Calculated properties

Task: estimate the PET-OMAD-S (machine-learned potential) result for Mg5Y (space group Cmmm, no. 65) ([001], [100] shear strain component = +3.6%).
Answer: strain energy 3.010 meV/atom and σ_shear 1.121 GPa

Q: What does SevenNet-l3i5 (machine-learned potential) give for HoCo3B2 (space group P6/mmm, no. 191) (uniaxial strain ε = +1.5% along [11-20])?
A: The strain energy is 1.551 meV/atom and the σ (uniaxial, tension positive) is 3.012 GPa.

Task: estimate the PET-MAD-S 1.6 (machine-learned potential) result for brownmillerite barium indium oxide (uniaxial strain ε = -1.2% along [100]).
Answer: strain energy 0.653 meV/atom and σ (uniaxial, tension positive) -1.060 GPa

Q: What does SevenNet-l3i5 (machine-learned potential) give for PbSnSeS (space group Pmm2, no. 25) ((100)-plane biaxial strain: +1%)?
A: The strain energy is 1.231 meV/atom and the average in-plane stress (tensile positive) is 0.695 GPa.